DFT results

| compound | space group | system | functional | surface energy [J/m²] |
|---|---|---|---|---|
| LaScGe | P-62m, no. 189 | (0001) slab | DFT (r2SCAN) | 1.15 |